Computed values

With DD-PBE0 on HSE06 geometries, we obtain for substitutional tin on the hafnium site complexed with the nitrogen interstitial in monoclinic HfO2 (charge 0, spin 1/2, about C1 symmetry, nucleus: Sn with 5 O at 2.02 to 2.14 Å and 1 N at 2.09 Å, part of the defect, 2.09 Å from the atom with the most spin) (remark: the isotropic part lacks core polarization) an isotropic component of the tin-119 hyperfine tensor of 223 MHz and an anisotropic ¹¹⁹Sn hyperfine coupling constant b (A∥ = a + 2b) of 5.92 MHz.
Calculations on Al-site Mo at the [1-10] symmetric tilt Σ3 (112) grain boundary in CsCl-type IrAl (one segregated atom for every 0.88 nm² of boundary) with DFT (PBEsol) (remark: not checked against measurements) yield a Rice-Wang change in work of separation per solute atom, solute left in its as-cleaved position (negative if embrittling) of 0.31 eV.
With r²SCAN-D4//ωB97X-D3(BJ), we obtain for the gas-phase dissociative ionization e⁻ + Cr(CO)5(NCMe) → Cr(CO)5⁺ + MeCN + 2 e⁻ (NCMe: acetonitrile) (remark: not checked against measurements; the double hybrid and the other functionals disagree; a ground state's spin is unsure) an E_th (thermochemical, 0 K) of 9.76 eV.
Calculations on the reaction in water in which HF and H3O⁺ jointly split the Mo–N bond of a MoO2(OH)-NHMoO2OH cluster mimicking an oxidized molybdenum nitride surface (3 additional explicit water molecules, 1 M preassociated etchant, incoming ligand binds to the metal first) with r²SCAN-D4/SMD//B3LYP-D4 (remark: this method missed its lab check; includes the metal's uptake of water; the metal may hold too few waters; forms with a further bridge, which can be much lower, were left out) yield a relative Gibbs energy of the pre-reactive complex (25 °C, separated reactants as zero) of 0.2 kJ/mol, a Gibbs energy of activation for TS1 measured from the separated reactants (Mo-F formation and H transfer, 25 °C) of 11.8 kJ/mol, a ΔG(INT) relative to isolated reactants (bond unbroken, new metal-bound group other than H₂O, T = 25 °C) of -37.1 kJ/mol, a ΔG of TS2 vs. separated reactants (Mo–N cleavage, 25 °C) of -9.8 kJ/mol and a G(product complex) − G(separated reactants) at 25 °C of -98.9 kJ/mol.
Calculations on BeCu in Pm-3m (pure shear stress on the (110) plane in the [001] direction) with r2SCAN meta-GGA yield a relative volume change at 1.4% shear strain of 0.0 %, a relative volume change at 3.5% shear strain of 0.0 %, a relative volume change at 7% shear strain of 0.3 % and a relative volume change at 10.5% shear strain of 0.7 %.
With r2SCAN meta-GGA, we obtain for Ge on In's site next to Zn on In's site in bixbyite In2O3 in Ia-3 (charge 0, on the In site with 6 O at 2.18 Å and the In site with 6 O at 2.13 to 2.23 Å) a 2-atom average of the O net atomic charge (Bader) at 3.5 Å from the defect center of -1.28 e, a Bader charge on a single O atom at 3.6 Å from the defect centre of -1.28 e, a Bader charge on a single In atom at 3.9 Å from the defect centre of 1.94 e, a Bader charge on a single In atom at 4.5 Å from the defect centre of 1.93 e and a Bader charge on a single O atom at 5.6 Å from the defect centre of -1.29 e.
With optB86b-vdW on r²SCAN geometries, we obtain for sodium diffusion via vacancies in RuSi in Pm-3m (replacing silicon, with a silicon-site vacancy as its partner) (remark: not checked against measurements; may not be converged with the cell's size) a solute–vacancy binding energy (positive = attractive) of -0.30 eV.
Calculations on a V_O–2F complex near the Al2O3/Ge(001) interface (in amorphous Al2O3, 0.4 Å from interface 1, where the upper (001) face of Ge meets Al2O3) with r2SCAN meta-GGA (remark: one site in one model; not checked against measurements) yield an energy of the passivation reaction with respect to free F2 molecules, for a Fermi level at the center of the Ge bandgap (negative values exothermic) of -7.47 eV and a passivation reaction energy (negative if exothermic) from 2 HF, releasing H2 (Fermi level at mid-gap of Ge) of -1.84 eV.
Calculations on a Zn atom (bonded to 4 O; to 5 O without the defect; 2.64 Å from the defect) at an O vacancy (charge +2; the missing O was bonded to 2 In, 1 Ga and 1 Zn; nearest metals Ga at 2.1 Å, In at 2.3 Å, Zn at 2.6 Å, In at 3.1 Å and Zn at 3.3 Å) in amorphous oxide with a metal composition of In:Ga:Zn = 1:2:1 with r2SCAN meta-GGA (remark: such values missed their lab check; a learned potential made the glass; the sign means little, as η is near 1) yield a ⁶⁷Zn C_Q of 25.9 MHz and an asymmetry parameter η of the electric field gradient tensor of 1.
With LAK on r²SCAN geometries, we obtain for an In atom (bonded to 6 O; 3.72 Å from the defect) at an O vacancy holding two H (charge +2; as one H on metal and a hydroxyl; the missing O was bonded to 2 Ga and 1 Zn; nearest metals Ga at 1.8 Å, Zn at 1.9 Å, Ga at 2.8 Å, Ga at 3.2 Å and In at 3.5 Å) in amorphous oxide with a metal composition of In:Ga:Zn = 10:1:1 (remark: such values missed their lab check, which had only other elements; a learned potential made the glass) a ¹¹⁵In quadrupolar coupling constant C_Q of 179 MHz.
With LAK ΔSCF on r²SCAN geometries, we obtain for an Al atom (bonded to 1 O at 1.87 Å and 7 Ti at 2.74 to 3.10 Å; 3.2 Å from the defect's centre; in the electrode's outer plane) at La on Ti's site (0.5 Å outside the electrode's outer plane) in a stack of monoclinic HfO2(001) between Ti3AlC(001) electrodes (remark: atoms' shifts narrowly missed their lab check; one small model of the interface; atoms move off their sites; the stack's own moments are left out; the frozen core made Al's shifts 12% off in test molecules) an E_B(Al 2p) − mean E_B(Al 2p, defect-free electrode interior) of 0.32 eV.
Calculations on substitutional iron in C in Fd-3m (charge 0, atom: C with 3 C at 1.51 Å and 1 Fe at 1.74 Å, 1.7 Å from the defect) with PBEsol ΔSCF on r²SCAN geometries (remark: such values missed their lab check; one k-point can split like atoms by about 0.3 eV) yield a C 1s core-level shift relative to the perfect crystal of -1.24 eV.